Computed values

Within DFT-LDA, orthorhombic intermetallic Ti3Zn2Al in Cmmm is found to have a D(E) averaged from about 0.2 eV below to about 0.2 eV above E_F of 1.001 states/eV per atom.
tetragonal Rb5AuI4 (rubidium gold iodide) in I4/mmm (+0.5% biaxial strain in the (001) plane) was studied in r2SCAN meta-GGA, where its strain-induced change in total energy equals 0.224 meV atom⁻¹ and its mean in-plane stress σ_∥ (positive = tensile) equals 0.144 GPa.
Within ωB97X, trigonal As3I4PTe4 in P3m1 (+0.8% uniaxial strain along [1-100]) is found to have a calculated E_g (direct) of 4.848 eV.
Within HSE06 hybrid DFT, TaVSi2P2 in P4mm (on the lattice of TaVSi2As2) is found to have a lowest zone-centre optic mode frequency (negative when imaginary) of 125.8 cm-1.